{"formula": "divanadium nitride", "sg": "P-31m", "case": "interstitial C (C_i) diffusion, via a kick-out step in which C replaces a lattice N atom", "xc": "r2SCAN", "remark": "not checked against measurements; the lowest interstitial has a host atom off its site, which may take a high barrier to reach; in the undisturbed crystal it would dissolve less, bind to vacancies more strongly and perhaps move faster", "Em along [001] (no ZPE) [eV]": 2.60, "[001] migration barrier ΔE_mig including zero-point vibrational energy (ZPVE) [eV]": 2.59}
{"formula": "iridium(IV) oxide", "sg": "P4_2/mnm", "case": "interstitial C (C_i) diffusion, at the energy minimum C displaces one O atom and sits on its lattice site", "xc": "RPBE on rescaled r2SCAN geometries", "remark": "not checked against measurements", "Em along [001] (no ZPE) [eV]": 1.88, "ZPE-corrected migration barrier in the [001] direction (ZPE from r2SCAN) [eV]": 1.85}
{"formula": "pentatitanium trisilicide", "sg": "P6_3/mcm", "case": "interstitial He (He_i) diffusion", "xc": "r2SCAN", "remark": "not checked against measurements", "Em along [001] (no ZPE) [eV]": 0.37, "[001] migration barrier ΔE_mig including zero-point vibrational energy (ZPVE) [eV]": 0.31}